DFT results

Crystal; System; Theory; Remark; Result
clean TiN(100) surface; "reaction Ru(EtCp)2 → C14H17Ru* + H* (by C-H scission, on the surface's metal atoms; Ru(EtCp)2 = bis(ethylcyclopentadienyl)ruthenium) at a full inhibitor layer of (dimethylamino)dimethyl(octyl)silane (bound by SiMe2(nOct)(NMe2) → SiC12H28N* + ½ H2; 1.1 per nm²), surface cell area 1.78 nm²"; r2SCAN+rVV10; not checked against measurements; "ETS − E(separated reactants) 1.12 eV; ΔETS, inhibited minus uninhibited surface, each at its best site 0.80 eV; ΔEr for forming the adsorbed products from the non-interacting reactants 0.86 eV"
bare Ru(0001); "reaction Ru(EtCp)2 → C14H17Ru* + H* (by C-H scission; Ru(EtCp)2 = bis(ethylcyclopentadienyl)ruthenium) at a full inhibitor layer of imidazole (bound by imidazole → C3H3N2* + ½ H2; 4.4 per nm²), 1.57 nm² cell"; rev-vdW-DF2//r2SCAN+rVV10; "not checked against measurements; the inhibitors move aside, over an unknown barrier; the top may be a constrained point on the way into the layer"; "ETS − E(separated reactants) 1.50 eV; activation energy Ea referenced to the adsorbed state 2.09 eV; ΔETS, inhibited minus uninhibited surface, each at its best site 3.34 eV"
OH-terminated amorphous HfO₂ (6.7 OH nm⁻²); "reaction O-H* + Hf(NMe2)4 → O-Hf(NMe2)3* + HNMe2 (Hf(NMe2)4 = tetrakis(dimethylamido)hafnium) at a full inhibitor layer of dichlorodimethylsilane (bound by SiMe2Cl2 + H* → SiC2H6Cl* + HCl; 3.3 per nm²), surface cell area 1.19 nm²"; optB88-vdW//r2SCAN+rVV10; "not checked against measurements; one patch of a glass that a learned potential made"; "ETS − E(separated reactants) 1.25 eV; activation energy Ea referenced to the adsorbed state 2.24 eV; ΔETS, inhibited minus uninhibited surface, each at its best site 3.27 eV"
bare Mo(110); "reaction MoF6 → MoF5* + F* at a full inhibitor layer of acetylacetone (enol) (bound by Hacac → C5H7O2* + ½ H2; 3.3 per nm²), 1.54 nm² cell"; r2SCAN+rVV10; not checked against measurements; "ETS − E(separated reactants) -0.09 eV; ΔETS, inhibited minus uninhibited surface, each at its best site 3.29 eV"
clean CoSi₂(111) surface with Si-Co-Si trilayer termination; "reaction HfCl4 → HfCl3* + Cl* at a full inhibitor layer of (dimethylamino)trimethylsilane (bound by SiMe3(NMe2) → SiC5H14N* + H*; 2.7 per nm²), surface cell area 1.10 nm²"; r2SCAN+rVV10; "not checked against measurements; a surface atom is drawn up, over an unknown barrier; the top may be a constrained point on the way into the layer"; "ETS − E(separated reactants) 1.10 eV; ΔETS, inhibited minus uninhibited surface, each at its best site 2.19 eV"
clean Cu(111); "reaction Ru(EtCp)2 → C14H17Ru* + H* (by C-H scission; Ru(EtCp)2 = bis(ethylcyclopentadienyl)ruthenium) at a full inhibitor layer of 1-hexene (bound by BuCHCH2 → C6H11* + ½ H2; 2.7 per nm²), less one molecule per cell,, surface cell area 1.48 nm²"; optB88-vdW//r2SCAN+rVV10; "not checked against measurements; an unconfirmed saddle"; "ETS − E(separated reactants) 0.12 eV; activation energy Ea referenced to the adsorbed state 1.54 eV; ΔETS, inhibited minus uninhibited surface, each at its best site -0.05 eV"
W(110)-(2×1)-O (0.5 ML, threefold hollow sites); "reaction Hf(NMe2)4 → C8H23HfN4* + H* (by C-H scission, on the surface's metal atoms; Hf(NMe2)4 = tetrakis(dimethylamido)hafnium) at a full inhibitor layer of aniline (bound by aniline → C6H6N* + ½ H2; 3.5 per nm²), less one molecule per cell,, surface cell area 1.70 nm²"; r2SCAN+rVV10; not checked against measurements; "ETS − E(separated reactants) -0.73 eV; activation energy Ea referenced to the adsorbed state 0.41 eV; ΔETS, inhibited minus uninhibited surface, each at its best site 1.67 eV"
OH-terminated amorphous SiO₂ (4.1 OH nm⁻²); "reaction O-[C3H9Si]* + ZrCp(NMe2)3 → O-Zr(C5H5)(NMe2)2* + [C3H9Si]NMe2 (ZrCp(NMe2)3 = (cyclopentadienyl)tris(dimethylamido)zirconium) at a full inhibitor layer of (dimethylamino)trimethylsilane (bound by SiMe3(NMe2) + H* → SiC3H9* + C2H7N; 2.8 per nm²), less one molecule per cell,, surface cell area 1.45 nm²"; HSE06-D3(BJ)//r2SCAN+rVV10; "not checked against measurements; a higher saddle may lie on the way; from a constrained structure, not a true saddle; one patch of a glass that a learned potential made; the slab has a lower form"; "ETS − E(separated reactants) 2.15 eV; activation energy Ea referenced to the adsorbed state 3.00 eV"
amorphous MoO₃ with 4.1 OH/nm² (model of the native oxide on Mo); "reaction O-H* + Ru(EtCp)2 → O-Ru(EtCp)* + EtCpH (Ru(EtCp)2 = bis(ethylcyclopentadienyl)ruthenium) at a full inhibitor layer of aniline (bound by aniline + OH* → C6H6N* + H2O; 2.7 per nm²), less one molecule per cell,, surface cell area 1.46 nm²"; HSE06-D3(BJ)//r2SCAN+rVV10; "not checked against measurements; an unconfirmed saddle; one patch of a glass that a learned potential made"; "ETS − E(separated reactants) -0.34 eV; activation energy Ea referenced to the adsorbed state 0.75 eV; ΔETS, inhibited minus uninhibited surface, each at its best site -0.19 eV"
Cu2O(100) with 5.6 bridging OH per nm² (a model of copper's native oxide), carrying the product of Mo(cht)(CO)3 → Mo(cht)(CO)2* + CO; reaction Mo(cht)(CO)2* + H2 → Mo(cht)(CO)(H2)* + CO, surface cell area 1.43 nm²; r2SCAN+rVV10; "not checked against measurements; an unconfirmed saddle"; ETS − E(separated reactants) 1.02 eV
wurtzite ZnO(0001) surface hydroxylated with 5.6 OH/nm² at bridging sites; "reaction O-[C3H9Si]* + HfCl4 → O-HfCl3* + [C3H9Si]Cl at a full inhibitor layer of (dimethylamino)trimethylsilane (bound by SiMe3(NMe2) + H* → SiC3H9* + C2H7N; 2.8 per nm²), less one molecule per cell,, surface cell area 1.44 nm²"; HSE06-D3(BJ)//r2SCAN+rVV10; "not checked against measurements; an unconfirmed saddle; the polar slab has an unscreened field"; "ETS − E(separated reactants) -1.40 eV; activation energy Ea referenced to the adsorbed state 2.50 eV"
clean Co(0001); "reaction [C6H5N]H* + CoCp(CO)2 → [C6H5N]Co(CO)2* + CpH (CoCp(CO)2 = dicarbonyl(cyclopentadienyl)cobalt) at a full inhibitor layer of aniline (bound by aniline → C6H6N* + ½ H2; 2.0 per nm²), surface cell area 1.47 nm²"; r2SCAN+rVV10; not checked against measurements; "ETS − E(separated reactants) 0.21 eV; activation energy Ea referenced to the adsorbed state 1.00 eV; ΔEr for forming the adsorbed products from the non-interacting reactants -0.12 eV; overall energy change of reaction from isolated reactants to isolated products -0.49 eV"